Calculated properties

Within optB88-vdW//rev-vdW-DF2, C2 adsorbed on Al/Ir-terminated IrAl(110) precovered with 15.6 Al per nm² (1.02 nm² cell) (remark: the same calculation in rev-vdW-DF2 missed its lab check on clean surfaces; the surface itself rearranges) is found to have a formation energy referenced to gas-phase CH4 and H2 of 4.24 eV and a change in adsorption energy relative to the clean surface (positive = weaker binding) of 0.71 eV.
interstitial H near the interface of Al2O3 on In0.5Ga0.5As(110) (0.3 Å into the amorphous Al2O3 from interface 2, the lower (110) face of In0.5Ga0.5As against Al2O3, bonded to 1 As at charge +1, bonded to 1 Al + 1 Ga at charge -1, Fermi level at the VBM of In0.5Ga0.5As, against H2 molecules) was studied in r²SCAN (remark: one site in one model; not checked against measurements), where its formation energy of the defect with charge q = +1 equals -0.20 eV.
interstitial H near the interface of SiO2 on relaxed Si0.5Ge0.5(001) (0.3 Å into the Si0.5Ge0.5 from interface 1, bonded to 2 Si at charge +1, bonded to 1 Si at charge -1, Fermi level at the VBM of Si0.5Ge0.5, against H2 molecules) was studied in r²SCAN (remark: one site in one model; not checked against measurements), where its formation energy of the defect with charge q = +1 equals 0.81 eV, its formation energy of the defect with charge q = 0 equals 1.34 eV and its formation energy of the defect with charge q = -1 equals 1.48 eV.
Within rev-vdW-DF2, atomic H adsorbed on Al-terminated θ-CuAl2(001) precovered with 3.8 (Cp) per nm² (1.83 nm² surface supercell) (remark: this method missed its lab check on clean surfaces; the surface itself rearranges; the search may have missed a lower arrangement of the layer) is found to have a reaction energy of formation from gaseous H2 of -0.23 eV.
Ta* on Al-terminated Al3Ta(110) with F preadsorbed at a coverage of 8.6 nm⁻² (1.4 nm² surface supercell) was studied in rev-vdW-DF2 (remark: this method missed its lab check on clean surfaces; the surface itself rearranges), where its E_form relative to bulk Ta equals 1.68 eV and its change in adsorption energy relative to the clean surface (positive = weaker binding) equals -0.52 eV.
atomic C adsorbed on Al/Co-terminated CoAl(110) precovered with 6.6 Al(CH3) per nm² (0.91 nm² surface supercell) was studied in rev-vdW-DF2 (remark: this method missed its lab check on clean surfaces), where its formation energy referenced to gas-phase CH4 and H2 equals 2.03 eV and its change in adsorption energy relative to the clean surface (positive = weaker binding) equals 0.56 eV.
Within rev-vdW-DF2, ZnCl* on Zn-precovered Ru(0001), 15.7 Zn nm⁻² (1.02 nm² surface supercell) (remark: this method missed its lab check on clean surfaces) is found to have a formation energy relative to Zn(s), HCl(g) and H2(g) of -0.85 eV.
Within HSE, interstitial H near the interface of pseudomorphic Si on Si0.75Ge0.25(001) (4.1 Å into the Si from interface 1, bonded to 2 Si at charge +1, bonded to 1 Si at charge -1, Fermi level at the VBM of Si0.75Ge0.25, against H2 molecules) (remark: one site in one model; not checked against measurements) is found to have a formation energy of the defect with charge q = +1 of 1.03 eV, a formation energy of the defect with charge q = 0 of 1.72 eV and a formation energy of the defect with charge q = -1 of 2.20 eV.
SiHI2 on Si-terminated Mo3Si(110) with 8.9 preadsorbed Si atoms per nm² (1.35 nm² surface supercell) was studied in r2SCAN+rVV10//rev-vdW-DF2 (remark: the same calculation in rev-vdW-DF2 missed its lab check on clean surfaces; an adsorbed state may be short-lived), where its ΔEf (vs. HI(g), SiH4(g), H2(g)) equals -2.48 eV and its change in adsorption energy relative to the clean surface (positive = weaker binding) equals 0.83 eV.
NH2NH on (CH3)3CN-precovered Mo(321) (3.0 (CH3)3CN/nm²) (1.67 nm² surface supercell) was studied in optB88-vdW//rev-vdW-DF2 (remark: the same calculation in rev-vdW-DF2 missed its lab check on clean surfaces; the layer rearranges into a lower form than its reference; the search may have missed a lower arrangement of the layer), where its formation energy referenced to gas-phase NH3 and H2 equals -0.04 eV.
interstitial H near the interfaces of ZrO2 on an interfacial SiO2 layer on Si(001) (2.1 Å into the amorphous SiO2 from interface 2, the first interface of SiO2 with ZrO2, bonded to 1 O at charge +1, bonded to 1 Zr at charge -1, Fermi level at the VBM of Si, against H2 molecules) was studied in HISS (remark: one site in one model; not checked against measurements), where its formation energy of the defect with charge q = +1 equals -0.46 eV, its formation energy of the defect with charge q = 0 equals 2.35 eV and its formation energy of the defect with charge q = -1 equals 0.89 eV.
Within r²SCAN, Ge on Si's site near the interface of SiO2 on Si(001) (model 3) (1.6 Å into the amorphous SiO2 from interface 2, at a site bonded to 4 O, Fermi level at the VBM of Si, against Ge and Si) (remark: one site in one model; not checked against measurements) is found to have a formation energy of the defect with charge q = 0 of 3.83 eV.
COOH on Cp-precovered Ir(211) (1.6 Cp/nm²) (1.82 nm² surface supercell) was studied in rev-vdW-DF2 (remark: this method missed its lab check on clean surfaces), where its ΔEf (vs. H2O(g), CH4(g), H2(g)) equals 0.55 eV.
Within HISS, an O vacancy near the interface of HfO2/SiO2 on Si(110) (0.3 Å into the amorphous SiO2 from interface 2, the first interface of SiO2 with HfO2, at a site bonded to 1 Hf + 1 Si, Fermi level at the VBM of Si, against O2 molecules) (remark: one site in one model; includes a wider rearrangement of the stack; not converged with the cell's size; not checked against measurements) is found to have a formation energy of the defect with charge q = +2 of 2.83 eV.
interstitial O near the interface of amorphous SiO2 on amorphous InGaZnO4 (model 2) (z = 5.2 Å into a-InGaZnO4 (z = 0 at interface 2), nearest bonded atoms 1 O at q = +2, 1 Si and 2 Zn at q = -2, εF = ε_VBM of a-InGaZnO4, μ set by molecular O2) was studied in r²SCAN (remark: one site in one model; its depth differs with its charge; not checked against measurements), where its formation energy of the defect with charge q = +2 equals 0.98 eV, its formation energy of the defect with charge q = +1 equals 0.84 eV, its formation energy of the defect with charge q = -1 equals 1.85 eV and its formation energy of the defect with charge q = -2 equals 2.46 eV.
CH3C(CH2)CH2 on η2-CuAl(001), Al/Cu termination, axes chosen so that b < c < a was studied in r2SCAN+rVV10//rev-vdW-DF2 (remark: the same calculation in rev-vdW-DF2 missed its lab check), where its formation energy referenced to gas-phase CH4 and H2 equals 2.67 eV.
Within RPBE//rev-vdW-DF2, SiH2I adsorbed on Si-terminated MnP-type RhSi(011) (axes b < a < c) precovered with 8.8 Cl per nm² (1.58 nm² surface supercell) (remark: the same calculation in rev-vdW-DF2 missed its lab check on clean surfaces) is found to have a ΔEf (vs. SiH4(g), HI(g), H2(g)) of -0.24 eV and a change in adsorption energy relative to the clean surface (positive = weaker binding) of 1.22 eV.
oxygen interstitial in melt-quenched amorphous InGaZnO4 (270 K/ps) (at a site where it rests at charge 0 as a peroxide ion, with O bonded to Zn at 2.00 Å, In at 2.09 Å, and O bonded to In at 2.12 Å, Zn at 2.27 Å, Zn at 2.32 Å, Fermi level at the conduction band minimum, against ½O2) was studied in DD-PBE0 (remark: a learned potential made the glass; not checked against measurements, and a related check on crystals missed; one site in one model; includes a lasting rearrangement of the glass), where its formation energy at charge -2 equals -2.62 eV.
SiHCl2/Si-terminated CoSi2(111) with an Cl precoverage of 9.0 nm⁻² (1.12 nm² surface supercell) was studied in rev-vdW-DF2 (remark: this method missed its lab check on clean surfaces; may include a further rebuilding of the surface), where its ΔEf (vs. HCl(g), SiH4(g), H2(g)) equals -0.88 eV and its change in adsorption energy relative to the clean surface (positive = weaker binding) equals 1.76 eV.
an As vacancy close to the interface between Al2O3 and the As-terminated GaAs(001) surface (9.4 Å into the GaAs from interface 1, the upper As-terminated (001) face of GaAs against Al2O3, at a site bonded to 4 Ga, Fermi level at the VBM of GaAs, against grey As) was studied in HISS (remark: one site in one model; the defect moves or rebonds away from this site; not converged with the cell's size; not checked against measurements), where its formation energy of the defect with charge q = -2 equals 6.62 eV and its formation energy of the defect with charge q = -3 equals 7.38 eV.
Ni(CO)2 adsorbed on Si-terminated NiSi2(111) precovered with 15.6 Ni per nm² (1.15 nm² cell) was studied in optB88-vdW//rev-vdW-DF2 (remark: the same calculation in rev-vdW-DF2 missed its lab check on clean surfaces), where its formation energy taking Ni(s), CH4(g), H2O(g) and H2(g) as the reference states equals 2.26 eV and its change in adsorption energy relative to the clean surface (positive = weaker binding) equals -0.49 eV.
Within HSE, the O-site F dopant in amorphous InGaZnO (In/Ga/Zn = 1/1/2) (average of 4 sites where the defect anion has 1 In and 2 Zn neighbors, Fermi level at the CBM, relative to ½F2 and ½O2) (remark: a learned potential made the glass; not checked against measurements) is found to have a formation energy at charge +1 of -0.66 eV.
Within rev-vdW-DF2, TaCp2N adsorbed on N-terminated ε-TaN(10-11) (remark: this method missed its lab check; an adsorbate's ring lies on the surface, and has nearly left its metal) is found to have a formation energy taking Ta(s), CH4(g), NH3(g) and H2(g) as the reference states of 6.97 eV.
interstitial oxygen in amorphous gallium zinc oxide (Ga:Zn = 5:1) (site hosting a peroxide anion at net defect charge 0, cation–O distances 1.98 Å (Ga) and 2.02 Å (Zn) for one atom, 1.89 Å (Ga) and 2.06 Å (Zn) for the other, electron chemical potential at the CBM, ½O2 reference state) was studied in HSE06 (relaxed in HSE06) (remark: a learned potential made the glass; not checked against measurements, and a related check on crystals missed; one site in one model), where its formation energy at charge -1 equals -0.27 eV and its formation energy at charge -2 equals -2.28 eV.